First-principles data

Formula  System  Theory  Remark  Log10 of the equilibrium fractional coverage by the intact molecule, ignoring reactions (250 °C)
amorphous SiO2 surface bearing 4.1 OH groups per nm²  HfCl4 adsorbed on a full inhibitor layer of (dimethylamino)dimethyl(octyl)silane (bound by SiMe2(nOct)(NMe2) + H* → SiC10H23* + C2H7N; 2.8 per nm²), supercell area 1.45 nm², p_gas = 10 Pa  transition-state theory on r2SCAN+rVV10  not checked against measurements; one patch of a glass that a learned potential made; the slab has a lower form; with estimated vibrations  -7.1